compound & symmetry & method & remark & enthalpy of formation [eV atom⁻¹] \\
\hline
SrIn2P2 (strontium indium phosphide) & R-3m & PBEsol & - & -0.61 \\
NaK3ZrSe4 (sodium potassium zirconium selenide) & P-43m & PET-OMat-S+D3(BJ) (machine-learned potential) & - & -0.99 \\
CaScCu2Si2 (calcium scandium copper silicide) & P-3m1 & RPA@r2SCAN & - & -0.50 \\
ScSnIO6 & P312 & RPA@r2SCAN & - & -1.49 \\
RbNaPH & P3m1 & r²SCAN & - & -0.43 \\
ordered Zr0.5Ti0.5N & Pmmn & r2SCAN+D3(BJ) & - & -1.97 \\
WTa2V3C3 (tungsten tantalum vanadium carbide) & P3m1 & r²SCAN & - & -0.53 \\
RbLi2P (rubidium lithium phosphide) & R-3m & HSE06 & doubtful: it includes the strain energy of another functional's geometry & -0.59 \\